Computed values

| Crystal | Symmetry | Functional | Magnetic moment [μB/atom] | observed |
|---|---|---|---|---|
| K₄OBr₂ | C2/m | r²SCAN | 0.0 | - |
| α″-Fe₈N | - | r²SCAN | 2.3 | saturation moment per atom 2.49 μB (α″, at unit-cell volume 205.8 A3) |
| KCaH3 | Pm-3m | r²SCAN | 0.0 | - |
| Zr₂NbCuZn₂ | P4/mmm | GGA-PBE | 0.0 | - |